* a-InGaZnO$_{4}$ (cooling rate 3 K/ps), Zn atom (neighbours O at 1.92, 1.94 and 1.95 Å; nearest metal Ga at 2.89 Å; 1.7 Å from the defect) at an O vacancy (charge +1; the missing O was bonded to 2 Ga and 1 Zn; nearest metals Ga at 1.6 Å, Zn at 1.7 Å, Ga at 2.1 Å, Zn at 3.6 Å and Zn at 3.6 Å): HSE06 on r2SCAN geometries (remark: not checked against measurements; a learned potential made the glass; the isotropic part lacks core polarization; this form is never the stable one in HSE06) isotropic part of the ⁶⁷Zn hyperfine interaction 130 MHz, smallest-magnitude principal value of the ⁶⁷Zn hyperfine tensor 121 MHz, principal value of A(⁶⁷Zn) with the second-largest magnitude 123 MHz, largest-magnitude principal value of the ⁶⁷Zn hyperfine tensor 147 MHz